DFT results

## tetragonal Cr1 Ga3 (space group I4/mmm)
r2SCAN results
remark: not the ground state
formation energy per atom: 0.01 eV atom⁻¹

## tetragonal Mg2 S1 Se1 (space group I4_1/amd)
PBEsol results
formation energy per atom: -1.37 eV atom⁻¹

## Co2Pt5Ni3 (space group C2/m)
r²SCAN-L results
remark: doubtful: it includes the strain energy of another functional's geometry
formation energy per atom: -0.07 eV atom⁻¹

## monoclinic Bi1 I1 Se1 (space group P2_1/m)
LDA results
remark: doubtful: it includes the strain energy of another functional's geometry
formation energy per atom: -0.56 eV atom⁻¹
measured: Bi1 I1 Se1 (Pnma): formation enthalpy = -27.2 kcal/mol (vapour pressure measurement)

## rhombohedral Mo4 Ta3 (space group R3m)
rSCAN results
remark: doubtful: it includes the strain energy of another functional's geometry
formation energy per atom: -0.14 eV atom⁻¹

## orthorhombic As1 Lu4 Te3 (space group Cmmm)
HSE06 results
remark: doubtful: it includes the strain energy of another functional's geometry
formation energy per atom: -1.42 eV atom⁻¹

## MgHg2Te3 (space group P-3m1)
PET-OMAD-S (machine-learned potential) results
formation energy per atom: -0.28 eV atom⁻¹

## tetragonal Ba5 Ga1 (space group P4/mmm)
TPSS results
remark: doubtful: it includes the strain energy of another functional's geometry
formation energy per atom: -0.11 eV atom⁻¹

## rhombohedral Mg1 Mn1 O6 Sn2 (space group R3)
r2SCAN results
formation energy per atom: -2.09 eV atom⁻¹

## Fe6Co2MnNi (space group P4mm)
MACE-MPA-0 (machine-learned potential) results
formation energy per atom: 0.02 eV atom⁻¹

## Sr6TaSe8 (space group Fm-3m)
SevenNet-0 (machine-learned potential) results
formation energy per atom: -1.75 eV atom⁻¹

## monoclinic Bi2 Cl1 S4 Sc1 (space group C2/m)
PET-OMAD-S (machine-learned potential) results
formation energy per atom: -1.01 eV atom⁻¹